- c-elemental silicon, interstitial iridium atom, lowest-energy structure taken separately for each charge: HSE06 isotropic elastic dipole in charge state -1 with the Fermi level at the VBM (positive for lattice expansion) 5.0 eV
- a-InGaZnO4 (low density, 5.53 g/cc), O atom (neighbours Ga at 1.81 Å (which has 4 O), Zn at 2.11 Å (4 O), In at 2.24 Å (4 O), In at 2.49 Å (5 O); 2.14 Å from the defect) at an O vacancy (charge +2; the missing O was bonded to 2 In and 1 Ga; nearest metals In at 2.2 Å, Ga at 2.3 Å, In at 2.4 Å, In at 3.3 Å and Ga at 3.6 Å): LAK ΔSCF on r2SCAN geometries (remark: not checked against measurements; a learned potential made the glass; without the cell's charged background, about 0.2 eV higher per unit of positive charge) O 1s core-level shift (CLS) from the mean O binding energy in the pristine film 0.99 eV
- zircon-type hafnium(IV) silicate, vacancy–vacancy defect pair (v_{O}–v_{Si}), charge -2, atom: O with 2 Hf at 1.92 to 1.99 Å, 1.7 Å from the defect: r2SCAN ground-state q_Bader(O) -1.19 e, Δq_Bader(O) relative to the pristine bulk 0.29 e
- C-for-O substitution in the TiN(001)/a-Ta2O5/TiN(001) stack (excess O: 5.2 nm⁻²), at interface 1 in the electrode's terminating plane, bound to 1 Ta + 1 Ti, defect density 8.6×10¹³ per cm²: r2SCAN (remark: one site in one model; the defect moves or rebonds away from this site; includes a wider rearrangement of the stack; only its sign was checked against measurements) electron injection barrier shift (positive = EWF increase) 0.02 eV
- IrH(PF3)3 adsorbed on Ir(111) with a precoverage of 5.6 CO nm⁻², A = 1.61 nm²: rev-vdW-DF2 (remark: this method missed its lab check on clean surfaces) formation energy w.r.t. Ir(s) + HF(g) + PH3(g) + H2(g) -7.64 eV, ΔΔE_ads vs. clean surface (positive = weaker binding) 0.59 eV
- Ruddlesden-Popper Sr2TiO4, (001) film at -3% biaxial strain, space group Cmce: PBEsol (remark: not checked against measurements) strain energy E_strain relative to the zero-stress cell 155.9 meV per formula unit, average in-plane stress (tensile positive) -8.1 GPa
- amorphous SiO2 with 4.1 OH per 100 Å² of surface, MoO2Cl2 adsorbed on a full inhibitor layer of benzotriazole (bound by benzotriazole + OH* → C6H4N3* + H2O; 2.1 per nm²), less one molecule per cell,, supercell area of 1.45 nm²: transition-state theory on HSE06-D3(BJ)//r2SCAN+rVV10 (remark: not checked against measurements; a better pose may have been missed; one patch of a glass that a learned potential made; the reference layer relaxed to a lower form; the slab has a lower form; with estimated vibrations) Arrhenius activation energy for molecular desorption (400 °C) 0.83 eV, lg(k_des/s⁻¹), molecular desorption, T = 250 °C 9.5, lg(k_des/s⁻¹), molecular desorption, T = 400 °C 11.3, lg(k_des/s⁻¹), molecular desorption, T = 550 °C 12.4
- cubic In2O3 (Ia-3) doped with 1.9×10²¹ cm⁻³ Ti (6.25% of the In sites), periodic array of neutral dopants, site beside 6 O, at the undoped r2SCAN lattice, site symmetry 2: r2SCAN (remark: the same calculation in HSE06 missed its lab check; another form is close in energy, and other methods may prefer it) Δm*_opt/m*_opt due to SOC (rigid-band undoped host, same electron count) 0.0 %
- gas-phase dissociative ionization e⁻ + C5Me5H → C5Me5 + H⁺ + 2 e⁻, parent molecule: pentamethylcyclopentadiene: B2GP-PLYP-D3(BJ)//ωB97X-D3(BJ) (remark: this method's mean absolute error is over its lab check's limit) E_th (thermochemical, 0 K) 16.85 eV
- (110) surface of molybdenum with a 2×1 superstructure of oxygen in threefold hollows at half-monolayer coverage, C atom (in C5MoO5; bonded to O and Mo; one of 3 alike) of reacted Mo(CO)6 (split into C5MoO5 (on Mo and O) and CO (on Mo)), θ = 0.89 nm⁻²: r2SCAN ΔSCF on r2SCAN+rVV10 geometries (remark: not checked against measurements; other products may be lower) C 1s core-level shift (work function of the adsorbate-free surface added) with respect to C bound to O and Mo in gaseous molybdenum hexacarbonyl -2.32 eV, initial-state part of the C 1s shift (relative to C bonded to O and Mo in gaseous hexacarbonylmolybdenum, after adding the adsorbate-free surface's work function) 0.41 eV, final-state (screening) part of the C 1s shift (relative to C bonded to O and Mo in gaseous hexacarbonylmolybdenum, after adding the adsorbate-free surface's work function) -2.73 eV
- amorphous In-Ga-Zn-O (In:Ga:Zn = 1:1:4), Zn atom (with a share of the trapped electrons; neighbours O at 1.94 and 2.06 Å; nearest metal Zn at 2.50 Å; 1.07 Å from the defect) at an O vacancy holding one H (charge -1; as H on metal; the missing O was bonded to 4 Zn; nearest metals Zn at 1.1 Å, Zn at 1.6 Å, Zn at 2.2 Å, Zn at 3.2 Å and Zn at 3.3 Å): r2SCAN (remark: a learned potential made the glass; metals trap two of the electrons, and in HSE06 such forms are almost never as stable as charge +1; includes a lasting rearrangement of the glass) change in s-orbital occupation in the atomic sphere relative to the same atom in the defect-free structure 0.14
- antipolar o-phase of HfO2 with space group P 2_1/b 2_1/c 2_1/a (Pbca), pinned to the (011) surface mesh of the polar phase at -2% biaxial strain, own lowest-energy film orientation: LDA (remark: not checked against measurements) calculated band-gap energy 4.30 eV
- OH adsorbate on TiN(111) with a mixed O/O-H termination (2:1) that completely fills the next-layer N sites, not dissociated, surface concentration 1.08E14 cm-2: rev-vdW-DF2 (remark: an idealized termination; at best metastable, as a reacted form is lower in r2SCAN+rVV10; a bond of the surface opens) shortest bond from adsorbate O to surface Ti 1.82 angstrom
- indium mononitride in P6_3mc, No. 186, shear displacement of 1/3[2-1-10] across the (0001) slip plane, on the shuffle plane: HSE06 on r2SCAN geometries (remark: not checked against measurements; the cell has little or no gap) unstable stacking-fault energy, also relaxed sideways 1595 mJ/m²
- nitrided SiO2 layer on (110)-oriented Si, N atom (bonded to 1 H at 1.01 Å and 2 Si at 1.69 to 1.71 Å; 0.3 Å into the amorphous SiO2 from the interface) in a stack: r2SCAN ΔSCF on HSE06 geometries (remark: atoms' shifts narrowly missed their lab check; one small model of the interface) depth of the N 1s core level below the Si valence band maximum, calibrated using one measured XPS peak 397.09 eV
- bare Cu(111), reaction HfCl4 → HfCl3* + Cl* at a full inhibitor layer of diethyl sulfide (bound by Et2S → C4H9S* + ½ H2; 2.7 per nm²), 1.48 nm² cell: optB88-vdW//r2SCAN+rVV10 (remark: not checked against measurements; a higher saddle may lie on the way; the inhibitors move aside, over an unknown barrier) transition-state level, with the zero of energy at the separated reactants -0.47 eV, activation energy from the adsorbed state 0.37 eV, ΔE‡ shift of the TS level by the inhibitor (inhibited − uninhibited, best site on each) 0.23 eV